DFT results

HSE06@PBE predicts that ordered Sn0.5Ge0.5S0.25Se0.75 (Pm, monoclinic) has a computed minimum direct energy gap of 1.313 eV.

PBE+D3 gives the (010) surface of ordered AlP0.5As0.5 (Cm, monoclinic) (film thickness 9.9 Å) a computed minimum direct energy gap of 1.138 eV.